{"compound": "MnGe₂O₆", "space_group": "P4₂/mnm, #136", "method": "r2SCAN+U", "K0 [GPa]": 251}
{"compound": "BeCd₃S₄", "space_group": "I4̄2m, #121", "method": "r2SCAN", "ρ [g cm⁻³]": 4.47, "ΔE vs. competing phases [meV atom⁻¹]": 32, "cohesive energy [eV atom⁻¹]": 3.23}
{"compound": "InAs (indium(III) arsenide)", "system": "(110) surface", "method": "r2SCAN", "surface energy per unit area [J m-2]": 0.57, "expt.": "surface energy = 0.43 J/m² (single crystal, (110) face, indentation)"}
{"compound": "BiSr₆O₈", "space_group": "Fm3̄m, #225", "method": "r2SCAN", "shear elastic modulus [GPa]": 51, "Young's modulus of elasticity [GPa]": 128}
{"compound": "zinc-blende GaSb", "space_group": "F-43m", "system": "(311) surface", "method": "r2SCAN", "surface energy per unit area [J m-2]": 0.64}
{"compound": "SnSrLi₂O₄", "space_group": "I4̄2m, #121", "method": "G0W0 from r2SCAN (with r2SCAN's spin-orbit coupling added)", "calculated lowest direct energy gap at the G0W0 level including spin–orbit interaction [eV]": 5.39, "lowest direct bandgap relative to the fundamental bandgap (one-shot GW with spin-orbit interaction) [eV]": 0.00}
{"compound": "Al₂Se₂S", "space_group": "Imm2, #44", "method": "r2SCAN", "ΔHf [eV atom⁻¹]": -1.08}
{"compound": "low-temperature Sn₂Ni₃", "method": "linear response in r2SCAN", "electron-phonon coupling strength": 0.226}
{"compound": "apatite-type strontium chlorovanadate", "system": "(0001) surface", "method": "r2SCAN", "remark": "may be polar", "surface energy per unit area [J m-2]": 1.08}
{"compound": "Co₆Ta₂C", "space_group": "Fm3̄m, #225", "method": "Meep, on r2SCAN", "ER of the wire-grid polarizer (WGP) at 365 nm [dB]": 35.0, "transmission of the wire grid at 365 nm [%]": 67}
{"compound": "SmSF", "space_group": "P4/nmm, #129", "method": "r2SCAN+rVV10", "ρ [g cm⁻³]": 6.52, "ΔE vs. competing phases [meV atom⁻¹]": -58, "expt.": "density = 6.49 g/cm³ (tetragonal PbFCl type, X-ray density)"}
{"compound": "UNiGe", "space_group": "Pnma", "method": "r2SCAN", "cell volume per atom [Å³/atom]": 17.9}
{"compound": "BiTbSe₃", "space_group": "R3m, #160", "method": "a thermal average over PBEsol's bands (fitted to HSE06's)", "HSE06 conductivity effective mass of electrons [m0]": 0.345}
{"compound": "delta-yttrium sesquisulfide", "space_group": "P2₁/m, #11", "method": "r2SCAN", "ΔHf [eV atom⁻¹]": -2.40, "expt.": "formation enthalpy = -1180 kJ/mol (298 K)"}
{"compound": "Ge2VO6", "space_group": "C2/c", "method": "r2SCAN+U", "calculated Kane energy at the minimum direct band gap [eV]": 0.10, "calculated absorption onset relative to the band gap [eV]": 0.09, "birefringence at a wavelength of 589 nm": 0.262, "refractive index at 589 nm": 2.07}
{"compound": "ScAsO₃", "space_group": "R3m, #160", "system": "(011̄1) surface", "method": "r2SCAN", "surface energy per unit area [J m-2]": 0.94}
{"compound": "Mg₂SrSb₂", "space_group": "P3̄m1, #164", "method": "Boltzmann equation in the hybrid HSE06", "off-diagonal fraction κOD/κL at 300 K from phonon Boltzmann transport at the HSE06 level [%]": 1.05, "max-to-min anisotropy ratio of the phonon thermal conductivity at 300 K from HSE06 BTE calculations": 1.10, "lattice contribution to the thermal conductivity at 300 K, minimized over direction (Boltzmann equation, HSE06 hybrid functional) [W/(m·K)]": 6.46, "mean ratio of phonon linewidth to phonon frequency at 300 K from the Boltzmann equation with HSE06 force constants [%]": 1.01, "directionally averaged HSE06 κL at 300 K [W/(m·K)]": 6.87}
{"compound": "Pb₂Mg₂AsP₃", "space_group": "C2, #5", "method": "Boltzmann equation in r2SCAN+rVV10", "ratio of coherence conductivity κc to total lattice thermal conductivity κL at 300 K (BTE with the r2SCAN functional) [%]": 0.66, "κ_lat anisotropy (most conductive over least conductive direction) at T = 300 K in r2SCAN with a dispersion correction": 1.2, "lattice thermal conductivity along the least conductive direction at 300 K (dispersion-corrected r2SCAN) [W/(m·K)]": 7.65, "mean relative phonon linewidth at 300 K (dispersion-corrected r2SCAN) [%]": 0.9, "lattice thermal conductivity (κxx + κyy + κzz)/3 at 300 K (r2SCAN, BTE) [W/(m·K)]": 8.55}
{"compound": "Ti₂BC", "space_group": "Cmcm, #63", "method": "isotropic Eliashberg theory in r2SCAN", "superconducting critical temperature Tc (isotropic Migdal–Eliashberg, r2SCAN, with any spin–orbit coupling correction) [K]": 0.2}
{"compound": "AlYN₂", "space_group": "Pna2₁, #33", "method": "a photodiode's simulation (drift-diffusion, with HSE06's gap and AMSET on r2SCAN's bands)", "PD bandwidth [GHz]": 3.59, "η × f_3dB [GHz]": 3.59, "J_sat [A/cm²]": 292.5, "QE at 248 nm [%]": 100}
{"compound": "UCrRbO₆", "space_group": "P2₁/c, #14", "method": "r2SCAN+U", "magnetic moment [Bohr magnetons per atom]": 0.00}
{"compound": "phenakite-type beryllium phosphorus nitride", "method": "HSE06", "ΔHf [eV atom⁻¹]": -0.78}
{"compound": "ZrGeTe₄", "space_group": "Cmc2₁, #36", "method": "HSE06", "calculated minimum direct band gap [eV]": 0.77}
{"compound": "DyFe2B2", "space_group": "Fddd", "method": "r2SCAN", "remark": "4f moments left out", "magnetic moment [Bohr magnetons per atom]": 0.00}